Calculations on a Bi_Si center in Nb5Si3 (P63/mcm, no. 193) (site fraction 1/12) with HSE06 (remark: doubtful: it includes the strain energy of another functional's geometry) yield a substitution energy of 2.79 eV. With r²SCAN, we obtain for a Mn_Cu center in Ag2CuSn (P4/mmm, no. 123) (site fraction 1/8) a unit-cell parameter a of 4.046 Å, a unit-cell edge length c of 4.270 Å, a doped-site bond distance d_avg, averaged over the 12 nearest neighbours of 2.947 Å and a volume change per atom of 0.754 %. With PBEsol, we obtain for Fe substituting for Nb in VNb2TaO8 (P2/m) (1 in 4) an electronic density of states near the Fermi level (within about 0.4 eV) of 0.472 states/eV per atom, a spin polarization near the Fermi level of 7.59 %, a net spin magnetization integrated over the cell of 8.315 μB and a maximum local spin moment of 3.390 μB. Calculations on Hg (P63/mmc) with HSE06 yield a computed energy band gap of 0.00 eV. Measurements on Hg (solid) find a band gap of 0 eV (a metal, no gap). Calculations on a Ba_Sr (q = 0) center (12-fold site) in As6BaSr8 (R-3, no. 148) (30-atom supercell) with DD-PBE0 yield a computed largest gap near E_F of 1.133 eV and a computed HOMO-LUMO energy gap ΔE_HL of 1.133 eV. Calculations on Pb substituting for Cd in Cu2CdSnTe4 (I-42m) (1 in 4) with r²SCAN yield a unit-cell parameter a of 6.305 Å, a unit-cell edge length c of 12.42 Å, a doped-site bond distance d_avg, averaged over the 4 nearest neighbours of 3.083 Å and a volume change per atom of 1.992 %. With HSE03, we obtain for a Ga_Al center (7-fold site) in Al5SrZn2 (Immm, no. 71) (site fraction 1/20) an electronic density of states near the Fermi level (within about 0.4 eV) of 0.232 states/eV per atom. With HSE06, we obtain for a tetragonal Ba2O6TaY(1 0 0) slab (t_film = 5.9 Å) an E_vac − E_CBM of 1.13 eV. With HSE06, we obtain for the (100) surface of Ti3CuGa3 (C2/m) (9.8 Å film) a computed energy band gap of 0.00 eV. Calculations on Ta substituting for Ti (8-fold site) in Ti4WRu3 (P4/mmm) (1 in 16) with HSE06 yield a substitution energy of 0.39 eV. Calculations on Ti8Al7Ge (Fmmm) (middle pair) with SOGGA yield an electronic density of states near the Fermi level (within about 0.4 eV) of 0.848 states/eV per atom. With r2SCAN+SOC, we obtain for Ga substituting for Al (next to 6 Al, 3 Co, 4 Ir and 1 Pt) in Ir2Co2PtAl5 (P-1) (1 in 15) an electronic density of states near the Fermi level (within about 0.4 eV) of 0.352 states/eV per atom. Calculations on a Ti_Pd center in Pd2Ta (Immm, no. 71) (site fraction 1/18) with PET-OMat-S (machine-learned potential) yield a substitution energy of 1.14 eV. Calculations on an AlC2SiTi4(11-20) slab (P-6m2, no. 187) (t_film = 7.6 Å) with N12 (remark: doubtful: it includes the strain energy of another functional's geometry) yield a surface energy σ of 2.65 J/m^2. With PBEsol+DMFT, we obtain for Mn4N3Zn (P63/mmc, no. 194) a largest persistent d-electron local moment in the paramagnet of 2.762 μB and an instantaneous d-shell moment (maximum over sites) of 3.130 μB. Calculations on an AlLa2Mg(1 1 0) slab (P4/mmm, no. 123) (t_film = 10.7 Å) with r²SCAN yield a mean nearest-neighbour distance of 3.279 Å, a slab thickness d between the centres of the outermost atoms of 8.363 Å and a shortest interatomic distance d_min of 3.179 Å. With r²SCAN, we obtain for a V_Ta (q = 0) center in BiPd6Ta (P4/mmm, no. 123) (32-atom supercell) an electronic density of states near the Fermi level (within about 0.4 eV) of 0.414 states/eV per atom. With Stillinger-Weber (force field), we obtain for Cd2Hg2S5TeZn2 (P1, no. 1) a compression modulus of 67 GPa. With PET-OMAD-S (machine-learned potential), we obtain for LiRu2Zn3Zr6 (I4mm, no. 107) an enthalpy of formation of -0.30 eV atom⁻¹. Calculations on a neutral Al vacancy in Ti2MoAlC2 (P63mc) (48-atom cell, from the pure elements) with N12 (remark: doubtful: it includes the strain energy of another functional's geometry) yield a ΔE_f of 3.33 eV. With r2SCAN-L, we obtain for a Nb_Si center in Heusler Co2MnSi (site fraction 1/8) (remark: doubtful: it includes the strain energy of another functional's geometry) a substitution energy of 1.84 eV. Calculations on Se3Ta2 (P21/m, no. 11) with PBEsol yield an electronic density of states near the Fermi level (within about 0.2 eV) of 0.378 states/eV per atom. Calculations on the (010) surface of Ba2CN2Br2 (C2/m) (4.6 Å film) with r2SCAN+SOC yield a surface energy σ of 0.33 J/m^2. With HSE06, we obtain for a Ti_V (q = 0) center in O5SrTiV (C2/c, no. 15) (32-atom cell, μ_i = μ_i(pure element)) (remark: doubtful: it includes the strain energy of another functional's geometry) a ΔE_f of -1.79 eV.